DFT results

Formula  Functional  Remark  Result
OH_S in free-standing monolayer 1T-PtS2  r2SCAN+rVV10  a lower bound, as the guest's own compounds aren't counted; not checked against measurements  ΔHf of the neutral defect, Pt-rich, O referenced to O2 gas and H to H2 gas -1.10 eV; ΔHf of the neutral defect, S-rich, O referenced to O2 gas and H to H2 gas -0.54 eV
Cl-for-S substitution in suspended single-layer SnS with puckered (phosphorene-like) structure  r2SCAN+rVV10  depends on the cell's size; a carrier spreads over the cell; a lower bound, as the guest's own compounds aren't counted; not checked against measurements  E_form of the neutral defect, Sn-rich, Cl reference: Cl2 gas -0.36 eV; E_form of the neutral defect, S-rich, Cl reference: Cl2 gas 0.41 eV
H on Se's site in free-standing monolayer PdSe2 (pentagonal)  r2SCAN+rVV10  a lower bound, as the guest's own compounds aren't counted; not checked against measurements  E_form of the neutral defect, Se-rich, H reference: H2 gas 2.22 eV; E_form of the neutral defect, Pd-rich, H reference: H2 gas 1.97 eV
Mo-substitutional Cu in freestanding ML 2H-MoS2  r2SCAN+rVV10  not checked against measurements  energy to form the neutral defect, taking Cu(fcc) and Mo(bcc) as reference states 6.02 eV
Mo-substitutional Ir in freestanding ML 2H-MoTe2  rev-vdW-DF2  not checked against measurements  energy to form the neutral defect, taking Ir(fcc) and Mo(bcc) as reference states 1.71 eV
carbon substituting for selenium in a free-standing 2H Janus MoSSe single layer  rev-vdW-DF2  not checked against measurements  formation energy when neutral (from graphite and solid Se) 3.04 eV
chromium substituting for tungsten next to one hydrogen adatom in free-standing monolayer 2H-WS2  HSE06  a hybrid suits the metal reservoir poorly; a lower bound, as the guest's own compounds aren't counted; not checked against measurements  energy of formation of the uncharged defect in tungsten-rich conditions, with chromium referred to body-centred cubic Cr and hydrogen to gaseous H2 2.21 eV; energy of formation of the uncharged defect in sulfur-rich conditions, with chromium referred to body-centred cubic Cr and hydrogen to gaseous H2 -0.53 eV
two adjacent Se vacancies on the same face of suspended single-layer 1T-PtSe2  rev-vdW-DF2  depends on the cell's size; not checked against measurements  neutral defect formation energy relative to bulk Se 3.73 eV; defect formation energy in the neutral charge state, Pt-rich limit 2.85 eV; defect formation energy in the neutral charge state, Se-rich limit 3.73 eV